DFT results

Calculations on cubic Cs<sub>2</sub>IBr in Fm-3m, #225 with RPBE yield an electron band mass of 0.31 m_0.